First-principles data

Calculations on Er2Si2O7 (C2/m) with PBEsol yield a smallest interatomic separation of 1.633 Å. With r2SCAN, we obtain for AsIrSb (P2₁/c, #14) a smallest interatomic separation of 2.459 Å. Calculations on Hf₃N₇Ti₂Zr₂ (C2/m, #12) with r2SCAN yield a smallest interatomic separation of 2.155 Å. With HSE06, we obtain for calcium aluminum silicon nitride (CaAlSiN₃) (P2₁, #4) a smallest interatomic separation of 1.728 Å.